trigonal GaIn2P3 (space group P3m1), -1.5% biaxial strain in the (0001) plane | r2SCAN meta-GGA | energy relative to the unstrained cell: 5.466 meV/atom | mean in-plane stress, positive in tension: -2.449 GPa
BaSi2 (space group P4332), +2.4% biaxial strain in the (001) plane | DFT (PBEsol) | energy relative to the unstrained cell: 7.916 meV/atom | mean in-plane stress, positive in tension: 2.138 GPa
rhombohedral CMgN2 (space group R-3m), -1% uniaxial strain along [11-20] | DFT (PBEsol) | energy relative to the unstrained cell: 0.461 meV/atom | uniaxial stress, positive in tension: -1.227 GPa
rhombohedral In2MgO6Sn (space group R3), +1% uniaxial strain along [1-100] | DFT (PBEsol) | energy relative to the unstrained cell: 0.733 meV/atom | uniaxial stress, positive in tension: 1.957 GPa
tetragonal Cu4Te4Ti (space group I-42m), +1.5% uniaxial strain along [110] | DFT (PBEsol) | energy relative to the unstrained cell: 1.297 meV/atom | uniaxial stress, positive in tension: 1.210 GPa
orthorhombic BClSe (space group Amm2), +1% uniaxial strain along [010] | r²SCAN+D3(BJ) | energy relative to the unstrained cell: 0.109 meV/atom | uniaxial stress, positive in tension: 0.141 GPa
trigonal MgN2Zn2 (space group P-3m1), +2% biaxial strain in the (0001) plane | PET-OMat-S+D3(BJ) (machine-learned potential) | energy relative to the unstrained cell: 7.890 meV/atom | mean in-plane stress, positive in tension: 5.717 GPa
tetragonal InN3Sc2 (space group I4/mmm), +0.75% biaxial strain in the (001) plane | PET-MAD-S 1.6 (machine-learned potential) | energy relative to the unstrained cell: 1.455 meV/atom | mean in-plane stress, positive in tension: 2.592 GPa
skippenite (Bi2Se2Te) (space group R-3m), +2.4% shear strain between [1-100] and [11-20] | rVV10 | energy relative to the unstrained cell: 1.495 meV/atom | shear stress: 0.625 GPa
tetragonal rutile O2Sn, -3% biaxial strain in the (110) plane | DFT (PBEsol) | energy relative to the unstrained cell: 39.36 meV/atom | mean in-plane stress, positive in tension: -17.94 GPa
w-BN (space group P6_3mc), -2.4% uniaxial strain along [1-100] | BLYP | energy relative to the unstrained cell: 10.28 meV/atom | uniaxial stress, positive in tension: -22.51 GPa
monoclinic BrClILi3 (space group Cc), +1.5% biaxial strain in the (100) plane, other dimensions held | r2SCAN meta-GGA | energy relative to the unstrained cell: 1.698 meV/atom | mean in-plane stress, positive in tension: 0.678 GPa